Simulation summary

Within r2SCAN+rVV10, Zn-Si co-doped wurtzite AlN with 8.33% Zn and 8.33% Si on the cation sites ((0001) thin film, in-plane biaxial strain -2%, one Al40Zn4Si4N48 quasirandom supercell, homogeneous ferroelectric switching along the path through the planar h-BN-like configuration) (remark: this method missed its lab check; real films switch at far lower fields) is found to have an Ec,int from the path's maximum slope, forward direction of 48.7 MV/cm and a backward intrinsic coercive field (maximum-slope estimate from the switching path) of 48.7 MV/cm.

Lu- and Ta-codoped o-Hf0.5Zr0.5O2 (Pca2₁), Lu at 6.25% and Ta at 6.25% of the cation sublattice (zero stress, single Hf14Zr14Lu2Ta2O64 SQS, homogeneous polarization switching via Pbcm, O ions crossing the cation planes) was studied in r2SCAN+rVV10 (remark: this method missed its lab check; real films switch at far lower fields), where its Ec,int from the path's maximum slope, forward direction equals 16.0 MV/cm and its backward intrinsic coercive field (maximum-slope estimate from the switching path) equals 15.9 MV/cm.

Within PBEsol, polar orthorhombic HfO2 (No. 29) with 3.12% of the anions replaced by N and 1.56% of the O sites vacant to balance charge (unclamped Hf32O61N2 supercell, homogeneous polarization inversion that interconverts the polar and nonpolar layers) (remark: the same calculation in r2SCAN+rVV10 missed its lab check; another path to the same state is lower; real films switch at far lower fields) is found to have an Ec,int from the path's maximum slope, forward direction of 18.0 MV/cm and a backward intrinsic coercive field (maximum-slope estimate from the switching path) of 13.6 MV/cm.

Within r2SCAN+rVV10, wurtzite AlN containing 33.3 at.% gadolinium relative to total cations ((0001) thin film, in-plane biaxial strain +1%, one Al32Gd16N48 quasirandom supercell, homogeneous ferroelectric switching along the path through the planar h-BN-like configuration) (remark: this method missed its lab check; real films switch at far lower fields) is found to have an Ec,int from the path's maximum slope, forward direction of 30.1 MV/cm and a backward intrinsic coercive field (maximum-slope estimate from the switching path) of 30.6 MV/cm.

Within PBEsol, vacancy-compensated Yb-doped Pca2₁ HfO2, Yb on 6.25% of cation sites and vacancies on 1.56% of O sites (unstressed, one Hf30Yb2O63 SQS, uniform polarization inversion, polar → tetragonal → reversed polar) (remark: the same calculation in r2SCAN+rVV10 missed its lab check; the tetragonal structure is distorted; real films switch at far lower fields) is found to have an Ec,int from the path's maximum slope, forward direction of 16.4 MV/cm and a backward intrinsic coercive field (maximum-slope estimate from the switching path) of 13.2 MV/cm.

vacancy-compensated Gd-doped Pca2₁ ZrO2, Gd on 6.25% of cation sites and vacancies on 1.56% of O sites (biaxially strained (-2%) (001) film, single Zr30Gd2O63 SQS, coherent polarization reversal by exchange of the polar and nonpolar spacer layers) was studied in PBEsol (remark: the same calculation in r2SCAN+rVV10 missed its lab check; real films switch at far lower fields), where its Ec,int from the path's maximum slope, forward direction equals 7.4 MV/cm and its backward intrinsic coercive field (maximum-slope estimate from the switching path) equals 5.0 MV/cm.

Within r2SCAN+rVV10, polar orthorhombic (Pca21) Hf0.5Zr0.5O2 with Gd on 6.25% of the cation sites, Sc on 6.25% of the cation sites and compensating vacancies on 3.12% of the O sites (stress-free, one quasi-random Hf14Zr14Gd2Sc2O62 cell, uniform polarization reversal with oxygen crossing the cation planes, through Pbcm) (remark: this method missed its lab check; the polar phase is strongly distorted; real films switch at far lower fields) is found to have an Ec,int from the path's maximum slope, forward direction of 19.1 MV/cm and a backward intrinsic coercive field (maximum-slope estimate from the switching path) of 23.1 MV/cm.

Ca-Si co-doped wurtzite AlN with 12.5% Ca and 12.5% Si on the cation sites (unstressed, one Al36Ca6Si6N48 SQS, uniform polarity inversion across the flat-layer hexagonal state) was studied in LDA (remark: the same calculation in r2SCAN+rVV10 missed its lab check; real films switch at far lower fields), where its Ec,int from the path's maximum slope, forward direction equals 30.2 MV/cm and its backward intrinsic coercive field (maximum-slope estimate from the switching path) equals 29.6 MV/cm.

polar orthorhombic (Pca21) HfO2 with Zr on 75% of the cation sites, with the dopants filling adjacent cation planes in turn, normal to the polar phase's b axis (stress-free, Zr24Hf8O64 cell, uniform polarization reversal through the tetragonal structure) was studied in r2SCAN (remark: the same calculation in r2SCAN+rVV10 missed its lab check; real films switch at far lower fields), where its Ec,int from the path's maximum slope, forward direction equals 12.5 MV/cm and its backward intrinsic coercive field (maximum-slope estimate from the switching path) equals 12.5 MV/cm.

vacancy-compensated Gd-doped Pca2₁ HfO2, Gd on 12.5% of cation sites and vacancies on 3.12% of O sites (unstressed, one Hf28Gd4O62 SQS, uniform polarization inversion, polar → tetragonal → reversed polar) was studied in r2SCAN+rVV10 (remark: this method missed its lab check; real films switch at far lower fields), where its Ec,int from the path's maximum slope, forward direction equals 9.8 MV/cm and its backward intrinsic coercive field (maximum-slope estimate from the switching path) equals 2.1 MV/cm.

polar orthorhombic (space group No. 29) HfO2 co-substituted with Y (6.25% of cation sites) and Ce (3.12% of cation sites) plus compensating O-site vacancies (1.56% of O sites) (unstressed, one Hf29Y2CeO63 SQS, uniform polarization inversion, polar → tetragonal → reversed polar) was studied in r2SCAN+rVV10 (remark: this method missed its lab check; real films switch at far lower fields), where its Ec,int from the path's maximum slope, forward direction equals 14.2 MV/cm and its backward intrinsic coercive field (maximum-slope estimate from the switching path) equals 11.2 MV/cm.

Within r2SCAN, polar orthorhombic (Pca21) ZrO2 with Sr on 6.25% of the cation sites and compensating vacancies on 3.12% of the O sites (stress-free, one quasi-random Zr30Sr2O62 cell, uniform polarization reversal with oxygen crossing the cation planes, through Pbcm) (remark: the same calculation in r2SCAN+rVV10 missed its lab check; real films switch at far lower fields) is found to have an Ec,int from the path's maximum slope, forward direction of 15.7 MV/cm and a backward intrinsic coercive field (maximum-slope estimate from the switching path) of 15.7 MV/cm.

vacancy-compensated Dy-doped Pca2₁ HfO2, Dy on 12.5% of cation sites and vacancies on 3.12% of O sites (mechanically free, single SQS configuration Hf28Dy4O62, uniform polarization flip, spacer layers turn polar and polar layers turn into spacers) was studied in r2SCAN (remark: the same calculation in r2SCAN+rVV10 missed its lab check; real films switch at far lower fields), where its Ec,int from the path's maximum slope, forward direction equals 9.9 MV/cm and its backward intrinsic coercive field (maximum-slope estimate from the switching path) equals 3.5 MV/cm.

Within LDA, vacancy-compensated Ca-doped Pca2₁ HfO2, Ca on 3.12% of cation sites and vacancies on 1.56% of O sites (uniform switching through the tetragonal structure, (111) film, ε_biax = +1%, one quasirandom Hf31CaO63 cell) (remark: the same calculation in r2SCAN+rVV10 missed its lab check; the tetragonal structure is no minimum here, so the path may pass by others; real films switch at far lower fields) is found to have an Ec,int from the path's maximum slope, forward direction of 13.7 MV/cm and a backward intrinsic coercive field (maximum-slope estimate from the switching path) of 11.6 MV/cm.

Within r2SCAN, vacancy-compensated Sc-doped Pca2₁ ZrO2, Sc on 12.5% of cation sites and vacancies on 3.12% of O sites (unstressed, one Zr28Sc4O62 SQS, uniform polarization inversion, polar → tetragonal → reversed polar) (remark: the same calculation in r2SCAN+rVV10 missed its lab check; the polar phase is strongly distorted; real films switch at far lower fields) is found to have an Ec,int from the path's maximum slope, forward direction of 5.0 MV/cm and a backward intrinsic coercive field (maximum-slope estimate from the switching path) of 3.9 MV/cm.

wurtzite Al0.75Sc0.25N containing 16.7 at.% lanthanum relative to total cations ((0001) thin film, in-plane biaxial strain 0%, one Al28Sc12La8N48 quasirandom supercell, homogeneous ferroelectric switching along the path through the planar h-BN-like configuration) was studied in LDA (remark: the same calculation in r2SCAN+rVV10 missed its lab check; real films switch at far lower fields), where its Ec,int from the path's maximum slope, forward direction equals 23.1 MV/cm and its backward intrinsic coercive field (maximum-slope estimate from the switching path) equals 27.1 MV/cm.

vacancy-compensated Co-doped Pca2₁ HfO2, Co on 3.12% of cation sites and vacancies on 1.56% of O sites (zero stress, single Hf31CoO63 SQS, homogeneous polarization switching via Pbcm, O ions crossing the cation planes) was studied in LDA (remark: the same calculation in r2SCAN+rVV10 missed its lab check; real films switch at far lower fields), where its Ec,int from the path's maximum slope, forward direction equals 17.2 MV/cm and its backward intrinsic coercive field (maximum-slope estimate from the switching path) equals 17.2 MV/cm.

Within r2SCAN, polar orthorhombic Hf0.5Zr0.5O2 (S.G. 29, Pca21), 3.12% O site vacancies, uncompensated (mechanically free, single SQS configuration Hf16Zr16O62, uniform polarization flip, spacer layers turn polar and polar layers turn into spacers) (remark: the same calculation in r2SCAN+rVV10 missed its lab check; real films switch at far lower fields) is found to have an Ec,int from the path's maximum slope, forward direction of 14.9 MV/cm and a backward intrinsic coercive field (maximum-slope estimate from the switching path) of 11.1 MV/cm.

polar orthorhombic (Pca21) HfO2 with Te on 3.12% of the cation sites (stress-free, one quasi-random Hf31TeO64 cell, uniform polarization reversal through the tetragonal structure) was studied in r2SCAN (remark: the same calculation in r2SCAN+rVV10 missed its lab check; real films switch at far lower fields), where its Ec,int from the path's maximum slope, forward direction equals 22.4 MV/cm and its backward intrinsic coercive field (maximum-slope estimate from the switching path) equals 22.5 MV/cm.

polar orthorhombic (Pca21) ZrO2 with Ge on 12.5% of the cation sites, with the dopants clustered on neighbouring sites (stress-free, Zr28Ge4O64 cell, uniform polarization reversal through the tetragonal structure) was studied in PBEsol (remark: the same calculation in r2SCAN+rVV10 missed its lab check; real films switch at far lower fields), where its Ec,int from the path's maximum slope, forward direction equals 8.6 MV/cm and its backward intrinsic coercive field (maximum-slope estimate from the switching path) equals 27.8 MV/cm.

polar orthorhombic (Pca21) HfO2 with Gd on 6.25% of the cation sites and Nb on 6.25% of the cation sites (stress-free, one quasi-random Hf28Gd2Nb2O64 cell, uniform polarization reversal with oxygen crossing the cation planes, through Pbcm) was studied in PBEsol (remark: the same calculation in r2SCAN+rVV10 missed its lab check; real films switch at far lower fields), where its Ec,int from the path's maximum slope, forward direction equals 18.2 MV/cm and its backward intrinsic coercive field (maximum-slope estimate from the switching path) equals 17.7 MV/cm.

Within r2SCAN, polar orthorhombic (Pca21) ZrO2 with Cd on 3.12% of the cation sites and compensating vacancies on 1.56% of the O sites (stress-free, one quasi-random Zr31CdO63 cell, uniform polarization reversal through the tetragonal structure) (remark: the same calculation in r2SCAN+rVV10 missed its lab check; real films switch at far lower fields) is found to have an Ec,int from the path's maximum slope, forward direction of 8.4 MV/cm and a backward intrinsic coercive field (maximum-slope estimate from the switching path) of 6.5 MV/cm.

Within PBEsol, HfO2:Zr in the polar orthorhombic phase at 25% cation substitution, the dopants filling adjacent (010) cation planes in turn (Hf24Zr8O64 cell at zero stress, coherent polarization reversal along the Pbcm pathway, O ions moving across the cation planes) (remark: the same calculation in r2SCAN+rVV10 missed its lab check; real films switch at far lower fields) is found to have an Ec,int from the path's maximum slope, forward direction of 17.0 MV/cm and a backward intrinsic coercive field (maximum-slope estimate from the switching path) of 17.0 MV/cm.

vacancy-compensated Mg-doped Pca2₁ Hf0.5Zr0.5O2, Mg on 3.12% of cation sites and vacancies on 1.56% of O sites (biaxially strained (+2%) (001) film, single Zr16Hf15MgO63 SQS, coherent polarization reversal by exchange of the polar and nonpolar spacer layers) was studied in PBEsol (remark: the same calculation in r2SCAN+rVV10 missed its lab check; real films switch at far lower fields), where its Ec,int from the path's maximum slope, forward direction equals 35.6 MV/cm and its backward intrinsic coercive field (maximum-slope estimate from the switching path) equals 25.4 MV/cm.

Ga- and Nb-codoped o-ZrO2 (Pca2₁), Ga at 6.25% and Nb at 6.25% of the cation sublattice (zero stress, single Zr28Ga2Nb2O64 SQS, homogeneous polarization switching via Pbcm, O ions crossing the cation planes) was studied in r2SCAN (remark: the same calculation in r2SCAN+rVV10 missed its lab check; real films switch at far lower fields), where its Ec,int from the path's maximum slope, forward direction equals 13.7 MV/cm and its backward intrinsic coercive field (maximum-slope estimate from the switching path) equals 13.1 MV/cm.

Within LDA, vacancy-compensated Ca-doped Pca2₁ Hf0.5Zr0.5O2, Ca on 3.12% of cation sites and vacancies on 1.56% of O sites (uniform switching through the tetragonal structure, (001) film, ε_biax = 0%, one quasirandom Zr16Hf15CaO63 cell) (remark: the same calculation in r2SCAN+rVV10 missed its lab check; real films switch at far lower fields) is found to have an Ec,int from the path's maximum slope, forward direction of 9.7 MV/cm and a backward intrinsic coercive field (maximum-slope estimate from the switching path) of 8.2 MV/cm.

Within r2SCAN+rVV10, vacancy-compensated Sr-doped Pca2₁ ZrO2, Sr on 3.12% of cation sites and vacancies on 1.56% of O sites (ε = +1% (biaxial), (111) film, Zr31SrO63 SQS supercell, uniform P reversal, oxygen moving across the cation planes via a Pbcm structure) (remark: this method missed its lab check; real films switch at far lower fields) is found to have an Ec,int from the path's maximum slope, forward direction of 15.9 MV/cm and a backward intrinsic coercive field (maximum-slope estimate from the switching path) of 14.3 MV/cm.

Within r2SCAN+rVV10, polar orthorhombic (Pca21) Hf0.5Zr0.5O2 with Y on 12.5% of the cation sites and Nb on 12.5% of the cation sites (stress-free, one quasi-random Hf12Zr12Y4Nb4O64 cell, uniform polarization reversal with the polar and spacer layers swapping roles) (remark: this method missed its lab check; another path to the same state is lower; real films switch at far lower fields) is found to have an Ec,int from the path's maximum slope, forward direction of 11.8 MV/cm and a backward intrinsic coercive field (maximum-slope estimate from the switching path) of 12.8 MV/cm.

vacancy-compensated Al-doped Pca2₁ HfO2, Al on 6.25% of cation sites and vacancies on 1.56% of O sites (uniform switching through the tetragonal structure, (001) film, ε_biax = 0%, one quasirandom Hf30Al2O63 cell) was studied in r2SCAN+rVV10 (remark: this method missed its lab check; the tetragonal structure is distorted; real films switch at far lower fields), where its Ec,int from the path's maximum slope, forward direction equals 11.7 MV/cm and its backward intrinsic coercive field (maximum-slope estimate from the switching path) equals 8.6 MV/cm.

vacancy-compensated Mg-doped Pca2₁ ZrO2, Mg on 3.12% of cation sites and vacancies on 1.56% of O sites (uniform switching through the tetragonal structure, (111) film, ε_biax = -2%, one quasirandom Zr31MgO63 cell) was studied in r2SCAN+rVV10 (remark: this method missed its lab check; probably an upper bound; real films switch at far lower fields), where its Ec,int from the path's maximum slope, forward direction equals 7.5 MV/cm and its backward intrinsic coercive field (maximum-slope estimate from the switching path) equals 5.6 MV/cm.

Te-substituted Pca2₁ HfO2, 12.5% of cation sites (zero stress, single Hf28Te4O64 SQS, homogeneous polarization switching via Pbcm, O ions crossing the cation planes) was studied in LDA (remark: the same calculation in r2SCAN+rVV10 missed its lab check; real films switch at far lower fields), where its Ec,int from the path's maximum slope, forward direction equals 20.4 MV/cm and its backward intrinsic coercive field (maximum-slope estimate from the switching path) equals 20.5 MV/cm.

Within r2SCAN+rVV10, vacancy-compensated Lu-doped Pca2₁ HfO2, Lu on 12.5% of cation sites and vacancies on 3.12% of O sites (zero stress, single Hf28Lu4O62 SQS, homogeneous polarization switching via Pbcm, O ions crossing the cation planes) (remark: this method missed its lab check; real films switch at far lower fields) is found to have an Ec,int from the path's maximum slope, forward direction of 20.7 MV/cm and a backward intrinsic coercive field (maximum-slope estimate from the switching path) of 27.8 MV/cm.